{"formula": "CsLaS2", "sg": "R-3m, No. 166", "xc": "vdW-DF-cx", "theoretical widest band gap in the vicinity of the Fermi level [eV]": 2.462, "theoretical ε(lowest unoccupied) − ε(highest occupied) [eV]": 2.462}
{"formula": "In2BAs3", "sg": "P3m1, No. 156", "case": "neutral As vacancy (site 5 of 6), periodic cell with 48 atoms", "xc": "DFT-HSE06", "theoretical ε(lowest unoccupied) − ε(highest occupied) [eV]": 0.000}